First-principles data

Calculations on the W<sub>4</sub>AlSe<sub>8</sub>(001) surface (F-43m, #216) (film 5.1 angstroms in thickness) with HSE03 yield a density of states within about 0.2 eV of the Fermi energy of 0.380 states/eV per atom.
With DFT (PBEsol), we obtain for a film, in (110) orientation, of MoMnAs (≈8-Å-thick layer with the outermost Mn substituted by Ti, indices in the ordered crystal's lattice basis) a density of states within about 0.2 eV of the Fermi energy of 0.729 states/eV per atom.
Calculations on a film, in (110) orientation, of Ru<sub>4</sub>CuAl<sub>5</sub> (slab thickness ca. 9 Å, Miller indices {310} in the underlying cubic lattice, Ir substitution at the outermost Ru positions) with HSE12s yield a density of states within about 0.2 eV of the Fermi energy of 0.255 states/eV per atom.
With N12, we obtain for the MgHf<sub>2</sub>Ni<sub>4</sub>Al(10-10) surface (P-3m1, #164) (film 7.1 angstroms in thickness) a density of states within about 0.2 eV of the Fermi energy of 0.619 states/eV per atom.
Calculations on a nanosheet of NbAsSe<sub>5</sub> (P2<sub>1</sub>/m, #11) (1L) with DFT (r2SCAN) yield a density of states within about 0.2 eV of the Fermi energy of 0.362 states/eV per atom.
Calculations on the (11-20) surface of CaCoNi2Ga4 (R-3m) (10.0 Å film) with HSE12s yield a density of states within about 0.2 eV of the Fermi energy of 0.461 states/eV per atom.
Calculations on the (110) surface of RhPt4Al5 (P4/m) (14.3 Å film) with DFT (r2SCAN) yield a density of states within about 0.2 eV of the Fermi energy of 0.393 states/eV per atom.
Calculations on a film, in (110) orientation, of MgPdAuZn (~13 Å thick, outermost Au replaced by Cu) with BEEF-vdW yield a density of states within about 0.2 eV of the Fermi energy of 0.392 states/eV per atom.